DFT results

With PET-OMat-S (machine-learned potential), we obtain for TiMoTaC3 (space group C2/m, No. 12) an average volume per atom of 10.6 A^3/atom.